Calculated properties

At the Tersoff (force field) level, wurtzite ZnO [P6_3mc, no. 186] ([1-100], [11-20] shear strain component = +1.5%) shows a minimum optical phonon frequency ω_min at the Γ point (imaginary modes negative) of 115.7 cm⁻¹.

According to rVV10, Sn2ZrSe6 [R-3, no. 148] has a minimum optical phonon frequency ω_min at the Γ point (imaginary modes negative) of -26.35 cm⁻¹.